Relaxed structures from a DFT study of a free-standing (-111) film of 2 cation layers cut from monoclinic (P21/c) Hf0.5Zr0.5O2; Hf and Zr in alternate planes, with 4 × (O replaced by 2 F) on each face per 44 Å² cell

They can include metastable forms, forms that only their symmetry keeps from distorting, and reference structures, such as a clean host or a free molecule. Many lattices were held, and may come from another functional. Learned potentials proposed many of the starting structures, and made any amorphous part.

A film (16 F, 4 Hf, 8 O and 4 Zr atoms), relaxed in r2SCAN+rVV10:
32
Lattice="6.7262 0 0 3.2387 6.5365 0 0 0 22.1" pbc="T T F"
F 3.574 4.044 7.01
F 1.579 1.937 7.377
F 4.064 1.205 7.864
F 5.358 5.655 8.076
F 8.155 4.485 8.3
F 5.541 3.285 8.773
Zr 3.513 4.641 8.789
O 6.742 0.123 8.909
Zr 2.034 1.013 8.939
Hf 5.27 1.332 9.514
F 3.311 2.655 9.614
O 6.97 6.533 9.929
Hf 6.968 4.505 9.967
O 7.381 2.274 10.122
F 4.933 4.966 10.386
O 8.912 4.752 10.647
O 5.269 1.66 11.501
F 2.558 1.509 11.699
O 6.778 4.204 12.024
Zr 7.222 1.922 12.196
O 3.777 6.434 12.162
F 4.213 3.786 12.537
Zr 8.916 5.158 12.616
Hf 5.441 5.416 13.232
O 7.407 6.336 13.242
Hf 3.928 1.817 13.302
F 1.965 3.178 13.344
F 5.98 1.924 13.844
F 2.07 0.818 13.987
F 3.474 5.279 14.258
F 5.936 4.508 14.792
F 3.848 2.396 15.09

A film (16 F, 4 Hf, 8 O and 4 Zr atoms), relaxed in r2SCAN+rVV10:
32
Lattice="6.7262 0 0 3.2387 6.5365 0 0 0 21.9" pbc="T T F"
F 1.388 2.007 7.046
F 3.552 4.151 6.981
F 4.001 1.175 7.742
F 5.491 5.734 8.018
F 8.161 4.503 8.205
Zr 1.947 1.129 8.586
O 6.765 0.174 8.71
Zr 3.59 4.657 8.797
O 5.374 3.441 8.892
Hf 5.334 1.503 9.324
F 3.174 2.582 9.47
F 3.877 0.008 9.818
Hf 6.921 4.422 9.794
O 7.362 2.286 9.923
F 5.095 5.384 10.418
O 8.935 4.722 10.514
O 5.245 1.658 11.311
F 2.493 1.386 11.52
O 6.781 4.123 11.849
Zr 7.178 1.884 12.047
O 3.636 6.428 12.066
F 4.165 3.75 12.28
Zr 8.852 5.09 12.48
Hf 5.376 5.403 12.95
O 7.347 6.316 12.996
Hf 3.88 1.79 13.114
F 1.961 3.089 13.177
F 5.925 1.909 13.673
F 2.022 0.758 13.813
F 3.448 5.159 14.081
F 5.913 4.481 14.495
F 3.807 2.305 14.919

A film (16 F, 4 Hf, 8 O and 4 Zr atoms), relaxed in r2SCAN+rVV10:
32
Lattice="6.7262 0 0 3.2387 6.5365 0 0 0 21.9" pbc="T T F"
F 3.59 4.213 7.002
F 1.497 2.01 7.292
F 4.038 1.202 7.853
F 5.558 5.72 8.087
F 8.191 4.532 8.238
O 0.102 0.165 8.832
Zr 2.027 1.076 8.817
Zr 3.617 4.642 8.831
O 5.409 3.425 8.907
Hf 5.391 1.502 9.402
F 3.226 2.612 9.62
Hf 6.934 4.429 9.799
F 3.908 0.005 9.872
O 7.388 2.325 10.026
F 5.094 5.366 10.435
O 8.931 4.762 10.56
O 5.25 1.66 11.373
F 2.421 1.118 11.47
O 6.78 4.13 11.899
F 3.613 6.413 12.017
Zr 7.258 2.012 12.153
F 4.267 3.812 12.318
Zr 8.799 4.963 12.534
O 2.063 3.035 13.022
Hf 3.842 1.799 13.062
Hf 5.439 5.361 13.1
O 7.333 6.29 13.089
F 5.955 1.87 13.691
F 1.902 0.731 13.791
F 3.491 5.264 14.068
F 5.995 4.422 14.614
F 3.842 2.214 14.898
